Computed values

formula  symmetry  theory  D(E) averaged from about 0.2 eV below to about 0.2 eV above EF [states/eV per atom]
ScPd6Sn2  P-62m  HSE12s  0.191